Simulation summary

When Heusler HfNi2Al is calculated with DFT-PBEsol, the incompressibility is 175 GPa.